{"formula": "In2AlGaAs4", "sg": "P3m1", "xc": "PBEsol", "formation enthalpy [eV/atom]": -0.25}
{"formula": "Ir2CoPtAl4", "sg": "Cmmm", "xc": "r²SCAN", "formation enthalpy [eV/atom]": -0.94}
{"formula": "CoNi2Pd2", "sg": "R3m", "xc": "vdW-DF", "remark": "doubtful: it includes the strain energy of another functional's geometry", "formation enthalpy [eV/atom]": 0.14}
{"formula": "Co3PtSi8", "sg": "Pmmm", "xc": "LDA", "formation enthalpy [eV/atom]": -0.57}
{"formula": "MoAs", "sg": "I4_1md", "xc": "revPBE", "remark": "doubtful: it includes the strain energy of another functional's geometry", "formation enthalpy [eV/atom]": -0.13}
{"formula": "MoSeTe", "sg": "P-6m2", "xc": "r²SCAN", "remark": "doubtful: it includes the strain energy of another functional's geometry", "formation enthalpy [eV/atom]": -0.49}
{"formula": "TiPtAl2", "sg": "Pmc2_1", "xc": "LDA", "remark": "doubtful: it includes the strain energy of another functional's geometry", "formation enthalpy [eV/atom]": -0.63}
{"formula": "InGa2As2Bi", "sg": "P3m1", "xc": "PBEsol+D3(BJ)", "formation enthalpy [eV/atom]": -0.02}
{"formula": "SnGeO2", "sg": "P4/nmm", "xc": "r²SCAN", "remark": "doubtful: it includes the strain energy of another functional's geometry", "formation enthalpy [eV/atom]": -1.21}
{"formula": "K5Sr2Sb3", "sg": "I4/mmm", "xc": "LDA", "formation enthalpy [eV/atom]": -0.72}
{"formula": "LiBiTi2O6", "sg": "P4/mmm", "xc": "SevenNet-0 (machine-learned potential)", "formation enthalpy [eV/atom]": -2.39}
{"formula": "HfPt2Se6", "sg": "P-3m1", "xc": "rev-vdW-DF2", "formation enthalpy [eV/atom]": -0.69}
{"formula": "VGeSi", "sg": "P4mm", "xc": "PBEsol", "formation enthalpy [eV/atom]": -0.36}
{"formula": "TiMoCN", "sg": "R3m", "xc": "PBE", "formation enthalpy [eV/atom]": -0.75}
{"formula": "A-type Sc2O3", "xc": "SevenNet-l3i5 (machine-learned potential)", "formation enthalpy [eV/atom]": -3.43, "lab value": "Sc2O3 (Ia-3): formation enthalpy -1906.7 kJ/mol (298 K)"}
{"formula": "LaLuH6", "sg": "R-3m", "xc": "PET-OMat-S (machine-learned potential)", "formation enthalpy [eV/atom]": -0.56}